DFT results

With PBEsol at r2SCAN's lattice, we obtain for a silicon-on-carbon antisite paired with a hydrogen interstitial defect in 4H-silicon carbide (4H polytype, charge -1, Cs symmetry, local vibrational mode: the highest of 3, mainly a stretch of Si-H) an ω_harm of 1863 cm⁻¹. Calculations on a hydrogen interstitial defect paired with a nitrogen interstitial in aluminum nitride (AlN) (charge -2, Cs symmetry, local vibrational mode: the 2nd highest of 4) with RPBE at r2SCAN's lattice yield a harmonic vibrational frequency (72-site supercell, single k-point) of 1338 cm⁻¹. With GGA-PBEsol, we obtain for the band of the O-H stretch of OH bonded to Si (one mode per cell) at the reacting site after the step O-H* + SiMe3Cl → O-SiMe2Cl* + CH4 on α-cristobalite SiO2(101) surface with 4.9 single silanol groups per nm² (1.6 nm² supercell) (remark: such values missed their lab check in r2SCAN+rVV10; the product may have lower forms) a harmonic vibrational wavenumber ν̃ of 3648 cm⁻¹. With GGA-PBEsol, we obtain for the band of the bend of OH bonded to two Hf (mixed with the skeletal bend at OH bonded to two Hf; antisymmetric Hf-O stretch of OH bonded to two Hf; the 5th highest in wavenumber of 5 such; one mode per cell) at the reacting site after the step O-H* + HfCl4 → O-HfCl3* + HCl on HfO2(001) (monoclinic, hydroxylated, 7.6 bridging OH/nm²) (1.1 nm² supercell) (remark: such values missed their lab check in r2SCAN+rVV10; the product may have lower forms; less sure, as it couples to atoms that were held) a harmonic vibrational wavenumber ν̃ of 513 cm⁻¹. Calculations on the band of the bend of NH bonded to Hf and Si (mixed with the symmetric N-C stretch of CH3 bonded to N; one mode per cell) at the reacting site after the step N-H* + Hf(NMe2)4 → N-Hf(NMe2)3* + HNMe2 on (0001) face of beta-Si3N4 carrying 6.0 NH2 sites and 6.0 NH sites per nm² (1.5 nm² supercell) with GGA-PBEsol (remark: such values missed their lab check in r2SCAN+rVV10; the product may have lower forms) yield a harmonic vibrational wavenumber ν̃ of 945 cm⁻¹. Calculations on C on Si's site next to interstitial O in diamond cubic Si (Fd-3m) (charge 0, Cs symmetry, local vibrational mode: the 3rd highest of 5) with RPBE at r2SCAN's lattice yield a harmonic vibrational frequency (64-site supercell, single k-point) of 607 cm⁻¹. Calculations on a carbon interstitial defect in α-aluminium oxide (R-3c, rhombohedral) (charge 0, C1 symmetry, local vibrational mode: the highest of 2, mainly a stretch of O-C) with HSE06 at r2SCAN's lattice (remark: its lab check passed, but had no case like this) yield an ω_harm of 1450 cm⁻¹. With PBEsol at r2SCAN's lattice, we obtain for a nitrogen interstitial defect in bixbyite indium sesquioxide (charge 0, C1 symmetry, local vibrational mode: the 3rd highest of 3, in a phonon gap) (remark: its lab check passed, but had no case like this) an ω_harm of 277 cm⁻¹. Calculations on a hydrogen interstitial defect paired with an oxygen interstitial in HZO (HfZrO4) (Pc, monoclinic) (polar orthorhombic phase, Hf and Zr in alternate (001) planes, charge +1, at a 3-fold site of O, C1 symmetry, local vibrational mode: the 3rd highest of 4, a bend or wag of H across its bond to O) with PBEsol at r2SCAN's lattice yield an ω_harm of 910 cm⁻¹. With r2SCAN+rVV10, we obtain for the band of the skeletal bend at Mo bonded to five F and three Ru (mixed with the skeletal bend at Ru bonded to F and 9 Ru; Ru-F stretch of F bonded to Mo and Ru; 5 modes per cell) at the reacting site after the step MoF6 → MoF5* + F* on pristine Ru(0001) slab (1.0 nm² supercell) (remark: such values missed their lab check in r2SCAN+rVV10; the product may have lower forms) an intensity-weighted ⟨ν̃_harm⟩ of 359 cm⁻¹. Calculations on an iron dopant on a gallium site paired with a silicon dopant on a gallium site in gallium(III) nitride (GaN) (charge +1, C1 symmetry, local vibrational mode: the 3rd highest of 7) with HSE06 at r2SCAN's lattice (remark: may lie within the host's longitudinal optical band) yield an ω_harm of 778 cm⁻¹. With r2SCAN+rVV10, we obtain for the band of the twist of SiH2 bonded to two Ge (one mode per cell) at the reacting site before the step Cl* + H* → HCl(g) (with both atoms from the first of two neighbouring top atoms that aren't dimerised (SiH-Cl and SiH-H); each site atom also has an outer H) on otherwise H-covered Ge(001)-2×1, with its top layer of Si (2.6 nm² supercell) a harmonic vibrational wavenumber ν̃ of 599 cm⁻¹ and a ν̃_harm with H replaced by ²H of 425 cm⁻¹.